DFT results

cubic Mg₂Ge(111) surface, thickness t = 11.0 Å by LDA => theoretical minimum vertical band gap 0.674 eV; vs measured: bulk Mg2Ge (antifluorite, Fm-3m): smallest direct gap 1.64 eV (E0 transition at k = 0, tentative assignment, electroreflectance)
BaCaPb (Pnma, No. 62) by HSE12s => theoretical E_gap 0.5 eV
WMnPd₁₄ (P4/mmm, No. 123), neutral Pd vacancy (site 2 of 5), 32-site supercell by HSE06 => D(E) averaged from about 0.4 eV below to about 0.4 eV above E_F 0.636 states/eV per atom, spin polarisation near the Fermi level -25.28 %, net spin magnetic moment per cell 10.4 μ_B, largest local spin magnetic moment μ_spin 4.448 μ_B
In₂Al₄P₅Sb (P3m1, No. 156), neutral native Al interstitial, pure-element reservoirs, 36-atom supercell by PBEsol => formation energy 2.4 eV
MgIr2 (P63/mmc), (10-10) surface, 13.4 Å film by PBEsol => E_surf 2.1 J/m2
Ca₂CuO₃ (Immm, No. 71), Ge replacing Cu, 1 out of 5 by PBEsol => D(E) averaged from about 0.4 eV below to about 0.4 eV above E_F 0.178 states/eV per atom
HgZn4S5 (I-4) by HSE06 => theoretical maximum gap around the Fermi energy 2.576 eV, theoretical highest occupied to lowest unoccupied eigenvalue gap 2.576 eV
LaCuO₃(010) surface (Pbcm, No. 57), thickness t = 12.6 Å by r²SCAN+D3(BJ) => E_surf 1.2 J/m2